Simulation summary

BLYP predicts that a substitutional phosphorus impurity at the sulfur site (P_S) (5-fold site) in Mn2SnS4 in Cmmm (1 of 16 replaced) (remark: doubtful) has a total magnetization of the cell of 0.019 μ_B and a maximum spin magnetic moment on a single atom of 4.279 μ_B.